First-principles data

With r2SCAN+rVV10, we obtain for Ti(0001) on TiAl-ended Ti3AlC(001) (antiperovskite structure) an interfacial cleavage energy of 3.43 J/m^2, an adhesion work (no more than twice the surface energy of the metal) of 3.43 J/m^2, a contact angle (CA) of 65 deg and an interfacial separation of 2.07 angstrom.
With r2SCAN+rVV10, we obtain for a cubic ErSb(100)/trigonal HfS2(0001) stack (remark: this method failed a lab check: work of separation) a work of separation (WoS) of 0.46 J/m^2.
With r2SCAN+rVV10, we obtain for a β-Mo2N(100)/MAX-phase Ti2AlN(0001) stack a work of separation (WoS) of 5.02 J/m^2, a shortest interatomic distance across the interface of 1.95 angstrom and a ΔΦ (film relative to the substrate) of -0.84 eV.
Calculations on P-421m AgYTe2(100) on Immm RbO(011) with r2SCAN+rVV10 yield a work of separation (WoS) of 0.28 J/m^2, a shortest interatomic distance across the interface of 3.68 angstrom and an interfacial dipole of 2.73 eV.
Calculations on Ca(111) in contact with anti-CdI2-type Ta2C(01−11) with r2SCAN+rVV10 yield an interfacial cleavage energy of 1.94 J/m^2, an adhesion work (no more than twice the surface energy of the metal) of 1.12 J/m^2, a contact angle (CA) of 0 deg and an interfacial separation of 2.59 angstrom.
Calculations on an orthorhombic Pd2B(101)/hexagonal ZnO(11-20) stack with r2SCAN+rVV10 (remark: this method failed a lab check: work of separation) yield a work of separation (WoS) of 1.45 J/m^2.
Calculations on an orthorhombic Ni2Ge(001)/orthorhombic ScAlN2(100) [wurtzite (11-20)] stack with r2SCAN+rVV10 (remark: this method failed a lab check: work of separation) yield a work of separation (WoS) of 2.30 J/m^2.
With r2SCAN+rVV10, we obtain for a MAX-phase Ti2AlN(0001)/hexagonal Co(0001) stack a work of separation (WoS) of 5.36 J/m^2, a shortest interatomic distance across the interface of 2.39 angstrom and a ΔΦ (film relative to the substrate) of -0.11 eV.
Calculations on an orthorhombic FeP2(010)/orthorhombic Cd2GeAs4(100) stack with r2SCAN+rVV10 yield a work of separation (WoS) of 1.16 J/m^2, a shortest interatomic distance across the interface of 2.36 angstrom and an interfacial dipole of 0.40 eV.
With r2SCAN+rVV10, we obtain for I4/mmm Ca4P2O(001) on Pnna GeAsSe(001) a work of separation (WoS) of 0.51 J/m^2, a shortest interatomic distance across the interface of 3.07 angstrom and an interfacial dipole of -0.96 eV.
Calculations on Zn(0001) on HfO2(−111) (baddeleyite structure) with r2SCAN+rVV10 (remark: this method failed a lab check: a work of adhesion's change between two substrates) yield an interfacial cleavage energy of 0.65 J/m^2, an adhesion work (no more than twice the surface energy of the metal) of 0.65 J/m^2 and a contact angle (CA) of 82 deg.
With r2SCAN+rVV10, we obtain for a zircon-type GdVO4(110)/cubic PbSe(100) stack a work of separation (WoS) of 0.35 J/m^2, a shortest interatomic distance across the interface of 2.59 angstrom and an interfacial dipole of 0.22 eV.